{"compound": "ScTiZn", "space_group": "P4/nmm", "method": "DFT (PBEsol)", "room-temperature resistivity [μΩ cm]": 62.8}
{"compound": "Ti6Al2C", "space_group": "P-62m", "method": "DFT (PBEsol)", "room-temperature resistivity [μΩ cm]": 52.7}
{"compound": "LuScIn", "space_group": "P4/nmm", "method": "r2SCAN meta-GGA", "room-temperature resistivity [μΩ cm]": 104.1}
{"compound": "Hf3AuAl3Si2", "space_group": "P-62m", "method": "DFT (PBEsol)", "room-temperature resistivity [μΩ cm]": 128.9}
{"compound": "Hf2WAl3", "space_group": "R-3m", "method": "r2SCAN meta-GGA", "room-temperature resistivity [μΩ cm]": 30.5}
{"compound": "LaAg", "space_group": "Cmcm", "method": "DFT (PBEsol)", "room-temperature resistivity [μΩ cm]": 96.7, "expt.": "LaAg (cubic, Pm-3m): resistivity = 40 μΩ cm (298 K, approximate value)"}
{"compound": "ScCuIn", "space_group": "F-43m", "method": "r2SCAN meta-GGA", "room-temperature resistivity [μΩ cm]": 45.7}
{"compound": "Ta3W4Mo", "space_group": "Pmm2", "method": "r2SCAN meta-GGA", "room-temperature resistivity [μΩ cm]": 43.4}
{"compound": "MgIrZn", "space_group": "Amm2", "method": "r2SCAN meta-GGA", "room-temperature resistivity [μΩ cm]": 9.3}
{"compound": "ZrPt6Al", "space_group": "P4/mmm", "method": "r2SCAN meta-GGA", "room-temperature resistivity [μΩ cm]": 26.4}
{"compound": "Hf2V2CN3", "space_group": "Cmmm", "method": "DFT (PBEsol)", "room-temperature resistivity [μΩ cm]": 34.6}
{"compound": "NbPt2Zn3", "space_group": "P4/mmm", "system": "on the lattice of NbNi2Zn3", "method": "DFT (PBEsol)", "room-temperature resistivity [μΩ cm]": 8.3}
{"compound": "Ag3O", "space_group": "P-31m", "method": "DFT (PBEsol)", "room-temperature resistivity [μΩ cm]": 36.4}
{"compound": "ZrWIr6", "space_group": "P-6m2", "method": "DFT (PBEsol)", "room-temperature resistivity [μΩ cm]": 10.6}
{"compound": "TaNiSi", "space_group": "C2/m", "method": "DFT (PBEsol)", "room-temperature resistivity [μΩ cm]": 27.2}
{"compound": "YPd2As2", "space_group": "P-3m1", "system": "on the lattice of YCu2As2", "method": "DFT (PBEsol)", "room-temperature resistivity [μΩ cm]": 21.9}
{"compound": "TiMo3C2N2", "space_group": "P-3m1", "method": "DFT (PBEsol)", "remark": "doubtful", "room-temperature resistivity [μΩ cm]": 53.3}
{"compound": "MgZr4Cu", "space_group": "P4/mmm", "method": "DFT (PBEsol)", "room-temperature resistivity [μΩ cm]": 62.6}
{"compound": "Hf3TaN4", "space_group": "P-6m2", "method": "r2SCAN meta-GGA", "room-temperature resistivity [μΩ cm]": 38.6}
{"compound": "Cu3Ge", "space_group": "I4/mmm", "method": "r2SCAN meta-GGA", "room-temperature resistivity [μΩ cm]": 7.4}
{"compound": "MoNbNi", "space_group": "Ima2", "method": "DFT (PBEsol)", "room-temperature resistivity [μΩ cm]": 60.8}
{"compound": "Ti4N3", "space_group": "I4/mmm", "method": "r2SCAN meta-GGA", "room-temperature resistivity [μΩ cm]": 40.8}
{"compound": "ZrCu3S4", "space_group": "P-43m", "method": "DFT (PBEsol)", "room-temperature resistivity [μΩ cm]": 111.6}
{"compound": "Hf4ZnSnN2", "space_group": "P-6m2", "method": "r2SCAN meta-GGA", "room-temperature resistivity [μΩ cm]": 30.5}
{"compound": "IrCuGa4", "space_group": "I422", "method": "DFT (PBEsol)", "room-temperature resistivity [μΩ cm]": 29.4}
{"compound": "Ta3Ru", "space_group": "Fm-3m", "system": "on the lattice of Ta3Nb", "method": "r2SCAN meta-GGA", "room-temperature resistivity [μΩ cm]": 13.8}
{"compound": "HfPtAgCu", "space_group": "I-4m2", "system": "on the lattice of HfPtPdCu", "method": "r2SCAN meta-GGA", "room-temperature resistivity [μΩ cm]": 26.7}
{"compound": "Ta3Ag", "space_group": "Cmmm", "method": "DFT (PBEsol)", "room-temperature resistivity [μΩ cm]": 22.4}
{"compound": "VH", "space_group": "Cccm", "method": "r2SCAN meta-GGA", "room-temperature resistivity [μΩ cm]": 12.2}
{"compound": "HfZrCN", "space_group": "P-6m2", "method": "r2SCAN meta-GGA", "room-temperature resistivity [μΩ cm]": 35.0}
{"compound": "BaPtAs2", "space_group": "P2/m", "method": "r2SCAN meta-GGA", "remark": "doubtful", "room-temperature resistivity [μΩ cm]": 40.5}
{"compound": "Ti2V2Pt", "space_group": "I4/mmm", "method": "r2SCAN meta-GGA", "room-temperature resistivity [μΩ cm]": 37.8}